Calculated properties

When C10H14O4 (C2) is calculated with HSE06, the calculated bandgap energy is 7.58 eV.